Calculated properties

1. SnMg₂F₆ in P3̄1m, free holes: r²SCAN + SOC Seebeck coefficient at 600 K and a carrier concentration of 1e+18 cm⁻³ 708 μV K⁻¹, Seebeck coefficient at 600 K and a carrier concentration of 1e+19 cm⁻³ 510 μV K⁻¹, Seebeck coefficient at 600 K and a carrier concentration of 1e+20 cm⁻³ 316 μV K⁻¹, Seebeck coefficient at 600 K and a carrier concentration of 1e+21 cm⁻³ 149 μV K⁻¹
2. perovskite ZrCaS₃, free holes: r²SCAN + SOC Seebeck coefficient at 600 K and a carrier concentration of 1e+18 cm⁻³ 566 μV K⁻¹, Seebeck coefficient at 600 K and a carrier concentration of 1e+19 cm⁻³ 371 μV K⁻¹, Seebeck coefficient at 600 K and a carrier concentration of 1e+20 cm⁻³ 204 μV K⁻¹, Seebeck coefficient at 600 K and a carrier concentration of 1e+21 cm⁻³ 103 μV K⁻¹